Simulation summary

MACE-MPA-0 (machine-learned potential) gives RhPdIn2 in #123 (ordered, space group P4/mmm, 67% unlike pairs) (remark: doubtful: it relaxed to a cell whose proportions differ from the given one's by over 8%) an enthalpy of formation of -0.46 eV/atom.
r2SCAN+rVV10 gives Ga2CuGeO5 in #156 an enthalpy of formation of -1.34 eV/atom.
HSE06 hybrid DFT predicts that Sc4TaCd5 in #123 has an enthalpy of formation of -0.13 eV/atom.
DFT (PBEsol) predicts that MgPb4Se5 in #166 has an enthalpy of formation of -0.66 eV/atom.